When the (010) CaH2PbO2Br2 surface [#8] (7.8-Å-thick slab) is calculated with DFT-PBEsol, the electron affinity is 2.43 eV. When the (100) Sn2Te5 surface [#12] (17.5-Å-thick slab) is calculated with DFT-PBEsol, the calculated band gap is 0.19 eV. When Bi5Se8 [#216] is calculated with r2SCAN+D4+SOC (remark: doubtful: it includes the strain energy of another functional's geometry), the energy of formation is -0.21 eV per atom. When CaLa4Zn5 [#123] is calculated with hybrid DFT (HSE06), the density of states within about 0.2 eV of the Fermi level is 0.729 states/eV per atom. We ran r2SCAN+rVV10 on the (100) CaNiCN surface [#129] (10.3-Å-thick slab) and found that its work function is 3.04 eV. We ran DFT (LDA) on neutral antisite Sb on the Ga sublattice (Sb(Ga)) (site 5 of 8) in ordered GaP0.125As0.5Sb0.375 [#8] (32-atom cell, chemical potentials of the pure elements) (remark: doubtful: it includes the strain energy of another functional's geometry) and found that its defect formation energy is 1.76 eV. We ran r2SCAN+rVV10 on the (010) FeCo5Al6 surface [#65] (12.0-Å-thick slab) and found that its work function is 4.92 eV. When KNa2Pb2Cl8 [P-1] is calculated with DFT (r2SCAN), the mean distance from Na to its 6 nearest neighbours is 2.932 Å. We ran optB86b-vdW on SrPt2Zn3 [#191] and found that its density of states within about 0.4 eV of the Fermi level is 0.367 states/eV per atom. We ran PET-OMAD-S (machine-learned potential) on In5AlAs6 [#146] and found that its bulk modulus is 55 GPa. We ran DFT (r2SCAN) on a neutral Sn monovacancy (V(Sn)) in K2SnHfSe4 [#10] (32-atom cell, chemical potentials of the pure elements) and found that its defect formation energy is 1.16 eV. When a Sn substitutional on Sb (Sn(Sb)) (next to 1 Au, 2 Pt and 1 Sb) in Pt3AuSb8 [#148] (substitution level 1/16) is calculated with DFT-PBEsol, the density of states within about 0.4 eV of the Fermi level is 0.268 states/eV per atom.